DFT-r2SCAN gives a neutral hafnium-on-antimony antisite defect (Hf_Sb) in AsHfSbZr (P-3m1) (calculated in a cell of 32 atoms) a mean outward shift of the defect site's first shell of neighbours of 0.047 Å and a largest shift of a host atom of 0.050 Å.